When Gd2ZrO5 [Cmcm] is calculated with DFT-r2SCAN, the bulk modulus is 145 GPa. When monoclinic Ta5NbC6 [#12] is calculated with DFT-PBEsol, the bulk modulus is 341 GPa. We ran DFT-r2SCAN on orthorhombic Cs2LiNbO4 [#36] and found that its bulk modulus is 32 GPa. When monoclinic Ti47In16Sb [#8] is calculated with DFT-r2SCAN, the bulk modulus is 99 GPa.